Q: What does r2SCAN give for a crystal of GeO$_2$ grown under hydrogen at 10^0 bar, anion share 1 and a temperature of 1100 °C, with aluminum doping of 10^18 per cm³ (remark: hydrogen from H2 or its compound with the anion, whichever gives it the lower chemical potential)?
A: The Fermi level at 300 K is 0.118 eV, the log10 of the compensating charge per cm³ is 13.78, the log10 of the solubility per cm³ is 20.61 and the supersaturation is -1.46 eV.

Task: estimate the r2SCAN result for Mg-doped GaN (10^15.2 cm⁻³) grown at 800 °C with an anion share of 1.
Answer: Fermi level at 300 K 0.287 eV and acceptor level 0.218 eV

Task: estimate the r2SCAN result for ZnO, doped with 10^15.3 cm⁻³ Li, grown at 950 °C with anion share 1 and 10^0 bar of hydrogen, annealed at 950 °C (remark: hydrogen from H2 or its compound with the anion, whichever gives it the lower chemical potential).
Answer: Fermi level at 300 K 0.271 eV, acceptor level 0.234 eV, log10 of the solubility per cm³ 20.81 and supersaturation -1.95 eV

Task: estimate the r2SCAN result for Mg-doped AlN (10^16 cm⁻³) grown at 960 °C with an anion share of 1.
Answer: Fermi level at 300 K 0.282 eV, acceptor level 0.309 eV and supersaturation -0.922 eV